DFT results

Compound; System; Method; Remark; ⁶⁷Zn NQCC (C_Q) [MHz]
InGaZnO4 (amorphous); "Zn atom (bonded to 5 O; to 4 O without the defect; 2.16 Å from the defect) at interstitial H (charge -1; as a hydroxyl; nearest metals Zn at 2.2 Å, Ga at 2.4 Å, Ga at 2.6 Å, In at 2.7 Å and Ga at 3.1 Å)"; HSE06 on r²SCAN geometries; "such values missed their lab check; a learned potential made the glass; the structure isn't a minimum in HSE06; metals trap two of the electrons, and in HSE06 such forms are almost never as stable as charge +1; includes a lasting rearrangement of the glass"; 22.0